First-principles data

crystal  symmetry  system  functional  remark  result
beta-Si₃N₄  P6₃/m, no. 176  palladium-on-silicon substitution, net spin 3 μB at charge -1 and 2 μB at charge -2  HISS  the spin is unsure; such barriers missed their lab check, and real ones can be far lower  Marcus capture barrier (hole capture at charge -2) 1.70 eV
CrB-type SrGe  -  r2SCAN structure, axes c < a < b  PBEsol + Boltzmann transport with a constant mean free path  the same calculation in r2SCAN missed its lab check; so anisotropic that a polycrystal's value can lie far from the mean  apparent carrier density from the size of the mean Hall coefficient at 295 K 0.741 ×10²² cm⁻³; Hall mobility at 295 K per nm of mean free path 2.46 cm²/(V s)
a free-standing (001) film of 6 cation layers cut from polar orthorhombic (Pca21) ZrO2  -  polar axis c, with 1 × (Cl⁻ added on the positive face and H⁺ added on the negative face) per 27 Å² cell  r2SCAN+rVV10  the same calculation in HSE06 missed its lab check; sensitive to the arrangement of H; the k-mesh can miss a band edge  ionisation energy (from the bulk band edge, polarization's positive face) 7.17 eV; ionisation energy (from the bulk band edge, polarization's negative face) 6.86 eV
bond scission of adsorbed BHCl that gives BCl* and H* on rhodium (211)  -  -  harmonic transition-state theory on RPBE//rev-vdW-DF2  -  log10 of the backward rate constant in s⁻¹ (300 °C, per site at unit coverages) 8.0
an isolated pair of neutral Ti and Kr atoms  -  lowest electronic state found, spin-unrestricted  scalar-relativistic LDA  unlike r2SCAN's  net number of unpaired spins (0.35 Å apart) 0.00; net number of unpaired spins (1 Å apart) 0.00; net number of unpaired spins (1.1 Å apart) 4; net number of unpaired spins (1.2 Å apart) 2; net number of unpaired spins (1.3 Å apart) 2; net number of unpaired spins (1.4 Å apart) 2
the reaction CH3OH* → CH3O* + H* on Ru(0001) precovered with 1.9 (EtCp) per nm²  -  1.59 nm² cell  RPBE//rev-vdW-DF2  -  activation barrier from the adsorbed reactant 1.12 eV; reverse activation barrier from the separately adsorbed products 1.38 eV
reaction Co(iPr-dad)2(g) + 2 SiHCl3(g) → CoSi(s) + SiCl4(g) + 4 CH3CHCH2(g) + 4 HCN(g) + 2 H2(g) + 2 HCl(g)  -  iPr-dad: 1,4-diisopropyl-1,4-diazabutadiene  ωB97M(2) with measured sublimation enthalpies and rev-vdW-DF2's formation energy of the solid  the same calculation in ωB97M-V missed its lab check  reaction enthalpy at 298 K 6.88 eV
monoclinic HfO₂  -  molybdenum in an interstitial position, charge +1, spin 1/2, about C1 symmetry, nucleus: O with 3 Hf at 2.03 to 2.12 Å, 2.93 Å from the atom with the most spin  hybrid DFT (HSE06)  -  principal ¹⁷O hyperfine value (smallest in size) -14.1 MHz; principal ¹⁷O hyperfine value (middle in size) -14.2 MHz; principal ¹⁷O hyperfine value (largest in size) -24.9 MHz; core-polarization part of the isotropic ¹⁷O hyperfine coupling 2.56 MHz
amorphous InZnO_x (In/Zn = 5/1)  -  In atom (bonded to 5 O; to 6 O without the defect; 2.59 Å from the defect) at an O vacancy (charge +2; the missing O was bonded to 4 In and 1 Zn; nearest metals Zn at 2.2 Å, In at 2.5 Å, In at 2.6 Å, In at 2.7 Å and In at 2.8 Å)  LAK on r2SCAN geometries  such values missed their lab check, which had only other elements; a learned potential made the glass  quadrupole coupling C_Q of ¹¹⁵In -172 MHz
amorphous In-Ga-Zn oxide (In:Ga:Zn = 3:2:1)  -  In atom (with a share of the trapped electrons; neighbours O at 2.13, 2.20, 2.22, 2.28 and 2.59 Å; nearest metal In at 2.87 Å; 2.07 Å from the defect) at an O vacancy (charge 0; the missing O was bonded to 2 In and 2 Ga; nearest metals In at 2.1 Å, In at 2.1 Å, Ga at 2.1 Å, Ga at 2.4 Å and In at 3.5 Å)  DFT (r2SCAN)  a learned potential made the glass  gain of s electrons in the atom's sphere (relative to the same atom without the defect) 0.11
the gas-phase dissociation SiH(NSi2H6) → SiH + NSi2H6  -  -  PBE0-D3(BJ)//ωB97X-D3(BJ)  not checked against measurements  bond dissociation energy at 0 K 4.50 eV
α-quartz SiO2  P3221  F on O's site  r2SCAN with HSE06 band edges  the host's gap may be too narrow; the carriers probably lie mostly on the host's atoms; this method missed its lab check  transition level above valence band (+1/-1) 5.24 eV; transition level below conduction band (+1/-1) 2.55 eV
amorphous Al2O3 on amorphous SiO2  -  Si atom (bonded to 4 O at 1.58 to 1.71 Å; 2.6 Å from the defect's centre; 0.1 Å into the amorphous Al2O3 from the interface) at an O vacancy (charge +2; 0.5 Å into the amorphous SiO2 from the interface) in a stack  HSE06 ΔSCF  atoms' shifts narrowly missed their lab check; one small model of the interface; the frozen core made Si's shifts 12% too large in test molecules; includes this model's interface dipole  core-level Si 2p binding-energy shift (relative to the mean line inside the amorphous SiO2 without the defect) 1.74 eV
the reaction CH3CH2CH2* → CH3CHCH2* + H* on Si-terminated C49-TiSi2(021) (axes a < c < b)  -  -  harmonic transition-state theory on RPBE//rev-vdW-DF2  -  log10 of the forward rate constant in s⁻¹ (200 °C) -4.5; log10 of the forward rate constant in s⁻¹ (300 °C) -1.5; log10 of the forward rate constant in s⁻¹ (400 °C) 0.6; log10 of the backward rate constant in s⁻¹ (300 °C, per site at unit coverages) 2.9
Ni(PF₃)₃(ads) → Ni(PF₃)₂(ads) + PF₃(ads) on NiSi₂(111) with Si termination  -  -  RPBE//rev-vdW-DF2  this method puts whole depositions too far uphill  reaction energy (each species adsorbed separately) -0.19 eV
MoCl5 adsorbed on bare InP(110)  -  coverage 0.68 per nm², intact  rev-vdW-DF2//r2SCAN+rVV10  the same calculation in r2SCAN+rVV10 missed its lab check; partly dissociated, with a bond stretched by over 18%  adsorption energy (negative if bound) -1.75 eV
gas-phase reaction ZnHF → ZnH + F  -  -  a collision-limit estimate on PBE0-D3(BJ)  not checked against measurements  log10 of an upper bound on the high-pressure rate constant in s⁻¹ (200 °C) -40.4; log10 of an upper bound on the high-pressure rate constant in s⁻¹ (300 °C) -30.5; log10 of an upper bound on the high-pressure rate constant in s⁻¹ (400 °C) -23.5
GaAs  F-43m  C on As's site at the Ga core of the 30° Shockley partial, Burgers vector 1/6⟨112⟩, line along ⟨110⟩, glide plane (111), core structure: glide set, with its core atoms paired along the line, one defect per 16.0 Å of line  HSE06 on r2SCAN geometries  the same calculation in r2SCAN missed its lab check in Si; includes the potential of a charged line, which depends on the cell  binding energy to the dislocation (positive if they attract, Fermi level 0.42 eV above the valence band) 0.84 eV; binding energy to the dislocation (positive if they attract, Fermi level 1.27 eV above the valence band) 0.16 eV
ZrO₂:Mn (Pca2₁, 9.38% cation-site substitution, 4.69% of O sites vacant for charge balance)  -  stress-free, one quasi-random Zr29Mn3O61 cell, single domain, axis 1 the long one and 3 along the polarization as counted from fluorite  r2SCAN+rVV10  a more distorted form of the stress-free polar phase is lower  clamped-ion piezoelectric constant e33 0.53 C/m²; internal-strain part of the piezoelectric constant e33 -1.14 C/m²; clamped-ion elastic constant C33 415 GPa
Mo₂N(001) slab (β phase, Mo/N termination) with Mo(HCl)(NH₂)Cl₂ adsorbed  -  -  rev-vdW-DF2  some starts fell apart, so it may be short-lived  shortest bond from adsorbate Mo to surface Mo 2.31 Å; shortest bond from adsorbate Cl to surface Mo 2.46 Å; shortest bond from adsorbate N to surface Mo 2.13 Å; longest Mo-Cl bond length within the adsorbate 2.79 Å; Cl-H bond length within the adsorbate 1.31 Å; Mo-N bond length within the adsorbate 2.11 Å
hydrolysis of the Ge–O bond in the GeO₂ cluster model Ge(OH)₂F-OGe(OH)₃ by H2O in aqueous solution  -  3 further explicit waters, in pure water, associative path  LC-ωPBE-D3(BJ)/SMD//B3LYP-D4  this method missed its lab check  Gibbs energy of the fourth transition state relative to the separated reactants (Ge-O breaks, 25 °C) 23.0 kJ/mol; Gibbs energy of the product complex relative to the separated reactants (25 °C) 11.5 kJ/mol
MoO₂(C₂H₄)I on Mo(110)  -  -  rev-vdW-DF2  this method missed its lab check  formation energy (against Mo(s), CH4(g), HI(g), H2O(g) and H2(g)) -3.59 eV
wurtzite AlN with Gd on 16.7% of the cation sites  -  (0001) film at +3% biaxial strain, one quasi-random Al40Gd8N48 cell, uniform polarization reversal through the layered hexagonal structure  r2SCAN+rVV10  4f levels left out  volume per cation site (at the transition state) 21.80 Å³; c/a ratio (at the transition state) 1.370; theoretical band gap (at the transition state) 2.21 eV
Mg-V co-doped wurtzite AlN with 4.17% Mg and 2.08% V on the cation sites  -  stress-free, one quasi-random Al45Mg2VN48 cell  r2SCAN+rVV10  -  mean Born effective charge of N (perpendicular to c) -2.53 e; mean Born effective charge of N (along c) -2.70 e